DFT results

Compound & Theory & Remark & Sample-to-sample standard deviation of the long-range migration barrier out of the deepest site, charge state +2 [eV] \\
\hline
oxygen vacancy (V_O) in amorphous gallium zinc oxide with Ga:Zn = 5:1 & HISS & a learned potential made the glass; not checked against measurements & 0.24 \\